DFT results

| compound | space group | system | method | remark | result | measured |
|---|---|---|---|---|---|---|
| Na3PO3S | R3c | - | DFT-r2SCAN | - | magnetic moment 0.00 μB per atom | - |
| La4Mg | I4/m | - | DFT-r2SCAN | - | formation energy -0.03 eV per atom | - |
| Pd3Tl2Bi | P6/mmm | - | r²SCAN+rVV10 | - | density 12.00 g/cm³; energy above competing phases 83 meV/atom; cohesive energy 3.61 eV/atom; states at Fermi level 0.59 per eV per atom | - |
| Ga3Te4Cl | P21/m | - | r²SCAN+rVV10 | - | density 5.03 g/cm³; energy above competing phases 21 meV/atom; cohesive energy 3.10 eV/atom | - |
| Pd4HgIn3 | Im-3m | - | DFT-r2SCAN | - | share of sunlight that a flat surface absorbs 29 %; plasmonic quality −ε1/ε2 at 800 nm 5.65; reflectance at 800 nm 92 %; transmittance of daylight through a film 10 nm thick 54 % | - |
| Sr2WO5 | C2/m | no spin | DFT-r2SCAN | - | volume 13.5 Å³ per atom | - |
| Li2SiF6 (lithium hexafluorosilicate) | P321 | - | DFT-r2SCAN | - | formation energy -3.38 eV per atom | formation enthalpy = -704.4 kcal/mol (298 K) |
| Cu2TiGa | Fm-3m | - | r²SCAN+rVV10 | - | density 7.75 g/cm³; energy above competing phases 16 meV/atom; cohesive energy 4.33 eV/atom; states at Fermi level 0.39 per eV per atom | - |
| Li6B3Sb | C2/m | - | DFT-r2SCAN | - | formation energy -0.39 eV per atom | - |
| LuYS3 | Cmcm | - | DFT-r2SCAN | - | magnetic moment 0.00 μB per atom | - |
| CsPt3TlPb3 | R-3m | - | DFT-r2SCAN | - | volume 32.5 Å³ per atom | - |
| CsZnBr3 | R3m | - | DFT-r2SCAN | - | magnetic moment 0.00 μB per atom | - |
| Be3TaBO7 | R3m | - | DFT-r2SCAN | - | energy above competing phases 66 meV/atom | - |
| Zr2Nb3Al | R-3m | - | DFT-r2SCAN | - | magnetic moment 0.17 μB per atom | - |
| TiSe3 | P21/m | - | r²SCAN+rVV10, averaged at 300 K | - | mean hole mass 0.72 mₑ | - |
| K2Sb | R-3m | - | r²SCAN+rVV10 | - | magnetic moment 0.00 μB per atom | - |
| KNaNb2O6 (potassium sodium niobate) | R3 | - | r²SCAN+rVV10 | - | static dielectric constant 48.3 | K0.5Na0.5NbO3 (alloy, Amm2): static permittivity = 400 (ceramic, hot isostatically pressed, 99.78% dense) |
| Na5Bi2H | Immm | - | r²SCAN with spin-orbit coupling | - | inversion energy by r2SCAN (negative if inverted) -0.78 eV | - |
| RbTaOCl4 | C2 | - | r²SCAN+rVV10 | - | magnetic moment 0.00 μB per atom | - |
| Rb2ZnSnS4 | I-4 | - | DFT-PBEsol | - | formation energy -0.89 eV per atom | - |
| LiGa2CrF6 | Fm-3m | - | r²SCAN+U | - | volume 12.6 Å³ per atom | - |
| VP4 (vanadium tetraphosphide) | C2/c | - | DFT-r2SCAN | - | volume 16.6 Å³ per atom | - |
| ordered TiSb0.5P0.5 | P63/mmc | - | DFT-r2SCAN | - | density 5.72 g/cm³; energy above competing phases -62 meV/atom; cohesive energy 4.84 eV/atom; states at Fermi level 0.35 per eV per atom | - |
| Ge2ON2 | Cmc21 | - | r²SCAN with independent particles and HSE06's gap, at long wavelengths | - | long-wave birefringence by independent particles 0.091; long-wave refractive index by independent particles 1.89 | Ge2ON2 (phase not stated): refractive index = 1.8 (film, GeO2 layer nitrided by long ammonia anneal) |
| LiCd2BrCl4 | R3m | - | HSE06+D3 | without LO-TO splitting | highest zone-center phonon 453 cm⁻¹ | - |
| RbInMo2O8 (rubidium indium molybdate) | R-3 | - | DFT-r2SCAN | - | highest zone-centre line's slope with pressure 3.77 cm⁻¹ per GPa; highest zone-centre line's Grüneisen parameter 0.05; highest Raman-active line's slope with pressure 3.77 cm⁻¹ per GPa; least Grüneisen parameter of a zone-centre line above 50 cm⁻¹ -0.08; bulk modulus under hydrostatic pressure 14 GPa; highest vibration at Γ, without the longitudinal shift 961 cm⁻¹ | - |
| CaTa2O6 (calcium metatantalate) | Pm-3 | - | DFT-r2SCAN | - | magnetic moment 0.00 μB per atom | - |
| PbHfO3 (lead hafnate) | I4cm | - | DFT-HSE06 | - | magnetic moment 0.00 μB per atom | - |
| Ge2Se3Cl2 | Imm2 | - | r²SCAN+D4 | - | volume 28.1 Å³ per atom | - |
| ZnGeO3 (zinc metagermanate) | R3m | - | DFT-r2SCAN | - | formation energy -1.56 eV per atom | - |
| CaHfSiO5 | C2/c | - | DFT-r2SCAN | - | electronic permittivity 3.34; lowest optical vibration at Γ -51 cm⁻¹; highest vibration at Γ, with the longitudinal shift 1006 cm⁻¹ | - |
| SrZrAs | I4/mmm | - | r²SCAN+rVV10 | - | volume 25.7 Å³ per atom | - |